Simulation summary

* cubic trinickel silicide (Pm-3m, #221), bromine trapped by the nickel vacancy, Br next to 11 Ni and 1 Si, one Si atom moved from its own site to a site of Ni: DFT (r2SCAN) shortest Br-Ni interatomic distance 2.37 Å, shortest Br-Si interatomic distance 2.76 Å, off-center displacement of Br from the vacancy at the nearest ideal Si site 0.23 Å